Computed values

| Compound | Symmetry | System | Functional | Remark | Result | observed |
|---|---|---|---|---|---|---|
| Pt4S3Se4Te | P1 | As substituting for S (site 2 of 3), 1 in 6 | r2SCAN+D3(BJ) | - | substitution energy 0.3 eV | - |
| monoclinic Mo3S4Te4V | #6 | I on the Te site (site 3 of 4), sublattice concentration 1/8 | r2SCAN+D3(BJ) | - | lattice constant a 5.828 Å; lattice constant b 3.355 Å; lattice constant c 13.01 Å; mean distance from the doped site to its 3 nearest neighbours 2.748 Å; change in volume per atom -0.694 % | - |
| monoclinic Ge2PdSr2(010) surface | #12 | thickness t = 8.8 Å | r2SCAN | - | density of states within about 0.2 eV of the Fermi level 0.440 states/eV per atom | - |
| trigonal Ga2LaSi2 | #164 | - | PET-OMAD-S (machine-learned potential) | - | formation energy -0.4 eV per atom | - |
| triclinic AgAlSeSiTe3 | #1 | - | r2SCAN | - | shear modulus (Hill average) 18.28 GPa; Young's modulus (Hill average) 46.20 GPa; energy of mixing from AgAlSiTe4 and AgAlSiSe4 in the I-4 structure 10.16 meV/atom; Poisson's ratio (Hill average) 0.264; longitudinal speed of sound in a polycrystal 3.371 km/s; transverse speed of sound in a polycrystal 1.910 km/s | - |
| tetragonal Al2CoHf2Ir2Ni | #115 | Ga on the Al site, 12.5% Ga doping | PBEsol+DMFT | - | largest lasting moment of a d shell in the paramagnet 0.707 μB; largest instantaneous moment of a d shell 1.515 μB | - |
| hexagonal Se7SiW4 | #187 | short dopant–dopant distance | PET-OMat-S (machine-learned potential) | doubtful: it includes the strain energy of another functional's geometry | interaction energy of the pair (negative for attraction) -0.699 eV | - |
| LaPdNiGe2 | P4/nmm | (100) surface, 8.4 Å film | SevenNet-l3i5 (machine-learned potential) | - | surface energy 0.9 J/m² | - |
| Bi2O3 | Pbcn | (010) surface, 10.4 Å film | HISS | - | calculated band gap 3.9 eV | bulk Bi2O3 (P21/c): band gap = 2.8 eV (approximate) |
| FeO4V-IV | - | neutral Fe vacancy defect, 24 atoms/cell | HSE06 | not the ground state | calculated widest gap near the Fermi level 1.957 eV; calculated gap between filled and empty levels 1.957 eV; net spin moment of the cell 12 μB; largest spin moment on one atom 4.107 μB | undoped FeO4V (phase I, P-1): band gap = 2.1 eV |
| tetragonal Pd5TeY | #123 | - | HSEsol | - | density of states within about 0.4 eV of the Fermi level 0.271 states/eV per atom | - |
| monoclinic CaLa2NSn | #10 | P on the N site, sublattice concentration 1/6 | MACE-MPA-0 (machine-learned potential) | - | substitution energy 1.1 eV | - |
| BaRhO6I | P312 | (11-20) surface, 10.5 Å film | HSE06 | - | ionization potential 6.5 eV | - |
| tetragonal MgSiTe4Tl2(100) surface | #121 | thickness t = 12.5 Å | r2SCAN | - | surface energy 0.2 J/m² | - |
| FePd2Cu | I4/mmm | (100) surface, 7.8 Å film | TASK | - | density of states within about 0.2 eV of the Fermi level 0.552 states/eV per atom; spin polarisation near the Fermi level -61.47 %; largest spin moment on one atom 3.651 μB | - |
| monoclinic Al8Mo3 | #12 | - | LDA | doubtful: the average over energy may be far from the value at the Fermi level itself, and can even change the other way | density of states within about 0.4 eV of the Fermi level 0.202 states/eV per atom | - |
| tetragonal CuP2Zr | #129 | - | PBEsol | - | lowest optical phonon at the zone centre (negative if imaginary) 92.99 cm⁻¹ | - |
| rhombohedral CoIr3(11-20) surface | #166 | thickness t = 5.4 Å | HSE06 | - | density of states within about 0.2 eV of the Fermi level 0.598 states/eV per atom; spin polarisation near the Fermi level 3.68 %; largest spin moment on one atom 2.271 μB | - |
| monoclinic In6PSb5(110) surface | #12 | thickness t = 7.9 Å | SG4 | - | calculated smallest direct gap 0.437 eV | - |
| TiSnSe2Te2 | P2/m | sheet, 2 layers | LDA | - | work function 5.6 eV | - |
| tetragonal Au4RhSc5 | #123 | neutral Au vacancy defect (14-fold site), 40 atoms/cell | PBEsol | - | density of states within about 0.4 eV of the Fermi level 0.797 states/eV per atom | - |
| Pt5Al | P4/mmm | (110) surface, 7.9 Å film | r2SCAN+SOC | doubtful | density of states within about 0.2 eV of the Fermi level 0.934 states/eV per atom | - |
| orthorhombic Cd2SSe(010) surface | #59 | thickness t = 11.0 Å | r2SCAN | - | surface energy 0.4 J/m² | - |
| monoclinic AgBiZn | #12 | neutral Ag-on-Bi antisite defect, 24 atoms per supercell, pure elements as reference | PBEsol | doubtful: a reported test of magnetic order or of stability may not show what is said of it | formation energy 0.5 eV | - |